Calculated properties

- CsCu5O3 (P-3m1, No. 164): r2SCAN+U+rVV10 bulk modulus 52 GPa
- PbMnTeO6 (P312): r2SCAN+U bulk modulus 111 GPa
- PdPtSi2 (P2_1/m, No. 11): r2SCAN bulk modulus 175 GPa
- Ni3InSnSe2 (R-3m, No. 166): r2SCAN bulk modulus 82 GPa
- HfTiN2 (P6_3/mmc, No. 194): r2SCAN bulk modulus 266 GPa
- Mn40Fe15Be (P1, No. 1): r2SCAN bulk modulus 86 GPa
- Cs2Cu6P5 (I4/mmm, No. 139): r2SCAN bulk modulus 48 GPa
- Ba3Al12Se20 (Pmn2_1, No. 31): r2SCAN bulk modulus 29 GPa
- Bi4Ge5BO17F (P1, No. 1): PBEsol bulk modulus 53 GPa
- Ni2V4MoO15 (P-1, No. 2): r2SCAN+U+rVV10 bulk modulus 83 GPa
- Ta4CN3 (C2, No. 5): r2SCAN bulk modulus 344 GPa
- TiTaW6Hg (P4/nmm, No. 129): r2SCAN bulk modulus 208 GPa